First-principles data

Within HSE06 + one-dimensional multiphonon theory, W on In's site next to interstitial F in InGaZnO4 [P2/m] (with its cations ordered, on the In site with 6 O neighbours at a mean 2.19 Å, net spin 0 μB at charge +2 and 1 μB at charge +1, in a metastable form at charge +1) (remark: near or past the s-wave limit, so it only shows fast capture; such values missed their lab check badly, and real capture can be far faster) is found to have an electron capture cross section by direct multiphonon emission at 150 K for the defect in charge state +2 of 5.7e-14 cm².